Within r2SCAN+rVV10, the band of the symmetric N-H stretch of weakly hydrogen-bonded NH2 bonded to Si (the lower in wavenumber of 2 such; one mode per cell) at the reacting site before the step N-H* + Hf(NEtMe)4 → N-Hf(NEtMe)3* + HNEtMe on alpha-cristobalite SiO2 (101) surface carrying 4.9 × 10¹⁴ NH2/cm² (1.6 nm² cell) (remark: one of several forms of this termination) is found to have a mean length of the stretching bonds of 1.018 Å, a Cartesian force constant between the bond's two atoms (along the bond) of 40.0 eV/Å² and a hydrogen-bond length from H to N of 2.44 Å. Within PBEsol, the band of the Ge-B stretch of BH2 bonded to two Ge (mixed with the skeletal bend at GeH bonded to B, Ge and two Si; the higher in wavenumber of 2 such; one mode per cell) at the reacting site after the step BH3(g) + H* → BH2* + H2(g) (at a surface Ge atom next to Ge) on H-covered Si(001)-2×1 (2.4 nm² cell) (remark: the product may have lower forms) is found to have a mean length of the stretching bonds of 1.983 Å.